DFT results

tetragonal NiTiSb in P4/nmm by SevenNet-l3i5 (machine-learned potential) -> bulk elastic modulus 123 GPa
TiCu2Al in Fm-3m, +3% uniaxial strain along [110] by PET-OMat-S (machine-learned potential) -> E_strain 5.512 meV atom⁻¹, axial stress under uniaxial loading (tensile positive) 4.447 GPa
monoclinic InRbCs2I4 in P2/m by r2SCAN+rVV10 (remark: doubtful) -> me* 0.55 m_0
ZrSn2Se4Te2 in P3m1 by rVV10 -> mean atomic volume 28.7 A^3/atom
tetragonal Ni2PtW in I-4m2 by DFT-PBEsol -> formation energy per atom -0.22 eV atom⁻¹
AgCuGa2O4 in P-6m2, -3.6% biaxial strain in the (0001) plane by DFT-HSE06 (remark: without LO-TO splitting) -> highest-frequency Γ mode without LO–TO splitting 764 cm⁻¹
K2ZrWO6 in Fm-3m by LAK (remark: doubtful) -> directionally averaged hole effective mass (harmonic mean) 1.613 m_0
tetragonal GaCuMg4 in I422, -1.5% biaxial strain in the (100) plane by DFT-HSE06 -> mean atomic volume 19.3 A^3/atom
In3GaPSb3 in R3m by DFT-PBEsol -> elastic stiffness coefficient c33 93.73 GPa, elastic stiffness coefficient c44 21.44 GPa, Poisson's ratio (Voigt–Reuss–Hill average) 0.290, HV (empirical estimate) 3.596 GPa, longitudinal wave speed cL in a polycrystal 3.834 km s⁻¹, vt (polycrystal) 2.085 km s⁻¹
orthorhombic ordered Hg0.5Mg0.5Se in Pmc2_1, +2.4% biaxial strain in the (001) plane by PET-OMAD-S+D3(BJ) (machine-learned potential) -> E_strain 6.848 meV atom⁻¹, average in-plane stress (tensile positive) 1.716 GPa
monoclinic VY4P2Se in P2/m by AM05 -> average DOS within approximately ±0.2 eV of the Fermi level 0.487 states/eV per atom, spin polarization P close to the Fermi level 22.57 %, largest on-site spin moment 2.885 Bohr magnetons
Hf2PtNiGe2 in R3m by DFT-PBEsol -> elastic stiffness coefficient c13 102.9 GPa, elastic stiffness coefficient c33 275.3 GPa, elastic stiffness coefficient c44 71.58 GPa, Poisson's ratio (Voigt–Reuss–Hill average) 0.300, longitudinal wave speed cL in a polycrystal 4.655 km s⁻¹, vt (polycrystal) 2.490 km s⁻¹
matlockite-type PbFI by DFT-r2SCAN -> computed E_gap 2.43 eV
orthorhombic ordered Si0.5Sn0.5 in Imm2 by DFT-r2SCAN -> mean atomic volume 28.6 A^3/atom
tetragonal LuNaK2F6 in I4/m by DFT-PBEsol -> static εr 11.5
monoclinic ordered InSbTe1.5Se1.5 in Pm by BEEF-vdW -> mean atomic volume 32.0 A^3/atom